First-principles data

hybrid DFT (HSE06) gives Be15Se17 (space group Cmm2) a calculated band gap Eg of 0.94 eV. hybrid DFT (HSE06) gives triclinic ZnSn₂Se₅ (space group P1̄) a calculated band gap Eg of 0.91 eV.